Calculated properties

With r²SCAN, we obtain for TcBe8Al3 (P3m1, No. 156) a ρ × λ (worst axis) of 53.2 ×10⁻¹⁶ Ω m².
Calculations on Sr8PdIn2 (C2/m) with r²SCAN yield a net magnetization of 0.06 μ_B/atom.
With r²SCAN, we obtain for TiVC (Pnma, No. 62) an electronic density of states at the Fermi level N(EF) of 0.50 per eV per atom.
Calculations on K2SnP2 (Ibam, No. 72) with r2SCAN+rVV10 yield a theoretical lowest direct bandgap including spin-orbit interaction of 1.71 eV.
Calculations on Mg4B6O12Se (I-43m, No. 217) with r2SCAN shifted to the HSE06 gap yield a photon energy at which the direct absorption coefficient reaches 10 μm⁻¹ of 7.49 eV, a 589 nm absorption coefficient due to k-conserving transitions of 0.00 per μm and an ideal solar cell efficiency for a 0.5 μm thick absorber with direct absorption only of 0.0 %.
Calculations on Zr5In (Cmmm) with r²SCAN (remark: metallic, and in good metals electrons carry most of the heat) yield a B/G of 2.68, a longitudinal wave speed cL of 4.55 km/s, a shear sound velocity of 2.27 km/s, a mean sound velocity vm of 2.55 km/s, a TD of 268 K and a minimum lattice thermal conductivity κ_min of 0.63 W m-1 K-1.
Calculations on BaSrZnSe3 (Pnma) with HSE06 yield a theoretical minimum direct band gap of 2.71 eV, a theoretical band gap with SOC of 2.58 eV and a theoretical lowest direct bandgap including spin-orbit interaction of 2.58 eV.
With r²SCAN, we obtain for Ca4InSi (C2/c, No. 15) a distance between the nearest calcium and silicon atoms of 2.98 Å and a distance between the nearest calcium and indium atoms of 3.28 Å.
Calculations on TiInBi (Ima2) with r²SCAN yield a mean atomic volume of 23.8 Å^3/atom.
With r²SCAN, we obtain for Ni5PtSn2 (I4/mmm, No. 139) an interband ε2 averaged over 800–2500 nm of 61.
Calculations on CoSi (P21/c, No. 14) with r²SCAN yield a 3d-projected electron count per Co site in the occupied bands of 8.1, a band center ε_3d − EF of occupied Co states of -2.56 eV, a 3p-projected electron count per Si site in the occupied bands of 2.8 and a band center ε_3p − EF of occupied Si states of -5.72 eV.
Calculations on La3Si6N11 (P4bm, No. 100) with r²SCAN yield a G of 104 GPa, an elastic modulus (E) of 258 GPa, a Poisson's ratio of 0.24, a calculated density of 4.87 g/cm^3, a bulk modulus −V(∂P/∂V) of 161 GPa and a universal anisotropy index (5G_V/GR + KV/KR − 6) of 0.19.
Calculations on SrPd2In5 (Immm, No. 71) with r²SCAN yield an unscreened Drude plasma frequency ħω_p of 4.81 eV, a smallest principal Drude plasma energy ħω_p of 4.24 eV, a position of the lowest plasmon resonance of 11.45 eV, a localised surface plasmon Q factor (−ε1/ε2) for 633 nm light of 0.67, an absorptance averaged over the solar spectrum in the opaque limit of 32 % and a visible light transmittance of a 10 nm film of 24 %.
With r2SCAN+rVV10, we obtain for ordered In1.5Ga0.5Bi (Pmc21, No. 26) a reflectance at 450 nm of 75 %, a reflectance at 550 nm of 75 %, a reflectance at 633 nm of 77 % and a reflectance at 650 nm of 77 %.
Calculations on Na3Hg2 (P42/mnm, No. 136) with r²SCAN yield a ρ × λ (worst axis) of 30.4 ×10⁻¹⁶ Ω m².
Calculations on Cu2CdGeSe4 (Pmn21, No. 31) with r²SCAN yield a 3d-projected electron count per Cu site in the occupied bands of 9.8, a centroid of the occupied Cu 3d PDOS (E_VBM = 0) of -1.92 eV, a 4d-projected electron count per Cd site in the occupied bands of 10, a centroid of the occupied Cd 4d PDOS (E_VBM = 0) of -9.04 eV, a 4s-projected electron count per Ge site in the occupied bands of 1.4 and a centroid of the occupied Ge 4s PDOS (E_VBM = 0) of -10.18 eV.
With r²SCAN, we obtain for CdUO4 (R-3m) an avg. Bader charge (Cd) of 1.44 e, an avg. Bader charge (U) of 3.00 e and an avg. Bader charge (O) of -1.11 e.
Calculations on SrCoCl4 (I41/a, No. 88) with r2SCAN+U+rVV10 shifted to the HSE06 gap yield a RI (long-wavelength limit) of 1.76, an ε∞ of 3.08, a RI at 589 nm of 1.78, a long-wavelength refractive-index anisotropy of 0.016, a birefringence Δn at 589 nm of 0.018 and an Abbe number of 40.
Calculations on Cu3Cr4S8 (R3m, No. 160) with r²SCAN yield a theoretical E_gap of 0.00 eV.
Calculations on Rb2Cd2PoO6 (C2/m, No. 12) with r²SCAN yield a mean atomic volume of 17.4 Å^3/atom.
With r²SCAN, we obtain for TaNb2Pd (P4mm) an unscreened Drude plasma frequency ħω_p of 5.10 eV, a smallest principal Drude plasma energy ħω_p of 4.97 eV, a position of the lowest plasmon resonance of 13.19 eV, a localised surface plasmon Q factor (−ε1/ε2) for 633 nm light of 0.24, an absorptance averaged over the solar spectrum in the opaque limit of 34 % and a visible light transmittance of a 10 nm film of 15 %.
Calculations on ordered FeTe0.25Se0.75 (Amm2, No. 38) with r2SCAN+rVV10 yield a Fe-projected spin moment magnitude from a calculation with spin-orbit coupling of 3.03 μB.
With r²SCAN, we obtain for Pd3Zn (Pmmn, No. 59) a Vzz(Zn) of 0.39 ×10²¹ V/m², a η of the EFG at Zn of 0.07, a magnitude of the Zn quadrupole coupling constant of 1.15 MHz and a frequency of the uppermost Zn NQR line of 0.345 MHz.
Calculations on Zn2(OH)3Cl (Pnma, No. 62) with r²SCAN yield a splitting of the top two valence bands of 0.03 eV.
With r2SCAN+rVV10, we obtain for AuGeTe (Pmn21, No. 31) an avg. Bader charge (Au) of -0.47 e, an avg. Bader charge (Ge) of 0.54 e and an avg. Bader charge (Te) of -0.08 e.
With r²SCAN, we obtain for GdIr2B2 (Fddd, No. 70) a Gd-projected spin moment magnitude from a calculation with spin-orbit coupling of 7.07 μB and a net spin magnetisation including spin-orbit coupling of 7.30 μB per formula unit.
Calculations on Cs3Pu4Br12 (Immm) with r2SCAN+rVV10 yield a magnetisation μ0M of 0.35 T and a degree of spin polarisation at the Fermi energy of 100 %.
Calculations on ZnAl2Se2S2 (Pm) with r²SCAN yield an elastic modulus c11 of 94.2 GPa, an elastic modulus c12 of 17.1 GPa, an elastic modulus c13 of 20.4 GPa, an elastic modulus c22 of 108 GPa, an elastic modulus c23 of 23.9 GPa and an elastic modulus c33 of 73.0 GPa.
With r²SCAN, we obtain for Zr4RhAl (I422, No. 97) a Vzz(Zr) of -7.79 ×10²¹ V/m², a η of the EFG at Zr of 0.74, a magnitude of the Zr quadrupole coupling constant of 33.1 MHz, a frequency of the uppermost Zr NQR line of 9.16 MHz, a Vzz(Rh) of -5.55 ×10²¹ V/m² and a η of the EFG at Rh of 0.00.
Calculations on Zr5In6 (Immm) with r²SCAN yield a reflectance at 450 nm of 50 %, a reflectance at 550 nm of 51 %, a reflectance at 633 nm of 54 % and a reflectance at 650 nm of 55 %.
Calculations on LaGaC (C2/m, No. 12) with r²SCAN yield an elastic modulus c46 of -11.3 GPa.
With r²SCAN, we obtain for BaZrV2O8 (C2/m, No. 12) a G of 26.5 GPa, an elastic modulus (E) of 67.5 GPa, a Poisson's ratio of 0.27, a calculated density of 3.85 g/cm^3, a bulk modulus −V(∂P/∂V) of 38.5 GPa and a universal anisotropy index (5G_V/GR + KV/KR − 6) of 1.8.